Calculated properties

DFT (PBEsol) predicts that Ba3Nb2Mo2O12 [Ama2] has a net magnetic moment μ of 0.00 μB per atom.

DFT (r2SCAN) predicts that VMoC2 [R-3m] has a net magnetic moment μ of 0.03 μB per atom.

r2SCAN+rVV10 gives TiCoNi2Sb4 [P3m1] a net magnetic moment μ of 0.00 μB per atom.

DFT (r2SCAN) predicts that Nb8V3N12 [R-3m] has a net magnetic moment μ of 0.13 μB per atom.